Calculated properties

We ran r2SCAN+U+rVV10 on Sn2VI6 (C2/m) and found that its electron band mass is 1.20 m0. When Ag4 Mn1 Se4 (I-42m, No. 121) is calculated with r²SCAN, the atomic volume is 22.5 Å^3/atom. We ran r²SCAN on C3 Ge3 Mo4 Nb2 (C2/c, No. 15) and found that its average QTAIM charge of Nb is 1.46 e, its average QTAIM charge of Mo is 0.94 e, its average QTAIM charge of Ge is -0.63 e and its average QTAIM charge of C is -1.60 e. We ran r²SCAN on Y2Pt6GaB (R-3m) and found that its number of 4p electrons per gallium atom in filled states is 2.4, its normalized first moment of the occupied Ga 4p projected density of states about EF is -4.16 eV, its number of 2p electrons per boron atom in filled states is 2.7 and its normalized first moment of the occupied B 2p projected density of states about EF is -5.51 eV.